crystal	symmetry	method	remark	ΔHf [eV/atom]
Ba-Cu-Au-Zn compound Ba8Cu3Au3Zn2	Fmm2	AM05	doubtful: it includes the strain energy of another functional's geometry	-0.18
Cs2SnBr4I2	I4/mmm	PET-OMat-S+D3(BJ) (machine-learned potential)	-	-1.45
Ca2Hg2Zn3S7 (calcium mercury zinc sulfide)	Cm	vdW-DF2	doubtful: it includes the strain energy of another functional's geometry	-0.99
Y2Mo2Ge2C	C2/m	MACE-MPA-0 (machine-learned potential)	-	-0.58
Sn8As6SeS	Immm	LDA	doubtful: it includes the strain energy of another functional's geometry	-0.12
K2YO6I	Fm-3m	r2SCAN+D3(BJ)	-	-1.99
Cd4OS3	Pmn21	SevenNet-l3i5+D3(BJ) (machine-learned potential)	-	-0.75
SrZnSb2 (strontium zinc antimonide)	I4/mmm	PET-OMat-S (machine-learned potential)	-	-0.55
In6GaAs3Sb4	Cm	PET-MAD-S 1.6+D3(BJ) (machine-learned potential)	-	-0.25
Mg2SbAsTe4Br2	Cm	r2SCAN+rVV10	doubtful: it includes the strain energy of another functional's geometry	-0.73
Cu2I4BrCl	Pm	r²SCAN	-	-0.38
SrAs2SeS3	P1	r²SCAN	-	-0.78
Mn5Te4 (manganese telluride)	I4/m	OFR2	doubtful: it includes the strain energy of another functional's geometry	-0.09
Na-Mg-Sn compound Na6MgSn2	C2/m	PBEsol	-	-0.15
CaRhSiN	P4/nmm	r2SCAN+D3(BJ)	-	-1.22
Nb-Cr compound Nb6Cr7	R-3m	SevenNet-0 (machine-learned potential)	-	-0.07
Re4FeSi3	I4/mcm	MACE-MPA-0 (machine-learned potential)	-	-0.19
CsNaCdO2	C2/c	SevenNet-0 (machine-learned potential)	-	-1.18
Ti5GeSb2	I4/mcm	PBEsol	-	-0.67
CaRh2GaSi	I4mm	r²SCAN	-	-0.93
AgBi2O3F	P21/m	HSE06	-	-1.14
Bi4Si3O12	I-43d	r2SCAN+rVV10	-	-2.23
Sc-Co-Au-Cu compound Sc8CoAu5Cu2	I4/mmm	r²SCAN	doubtful: it includes the strain energy of another functional's geometry	-0.65
CaHf4Zn5	P4/mmm	TM	doubtful: it includes the strain energy of another functional's geometry	-0.18
Mn6SiGeC2	I-42m	MACE-MPA-0 (machine-learned potential)	-	-0.22
SrAgCrSe3 (strontium silver chromium selenide)	P21/m	PBEsol	-	-0.85
CaBiS2Br	C2/m	r2SCAN+D3(BJ)+SOC	doubtful: it includes the strain energy of another functional's geometry	-1.47
Sc-Rh-Al-Sn compound Sc3RhAl3Sn2	P-62m	PBEsol	-	-0.75
YbPdZn	Pnma	PET-OMat-S (machine-learned potential)	doubtful: it relaxed to a cell whose proportions differ from the given one's by over 8%	-0.78
Ga2Al10As3P5Sb4	Cm	PBEsol	-	-0.29
La-Ag-Ga compound LaAgGa2	Cmcm	r²SCAN	-	-0.54
Sc3In2Ga2N7	R3m	mBEEF	doubtful: it includes the strain energy of another functional's geometry	-0.82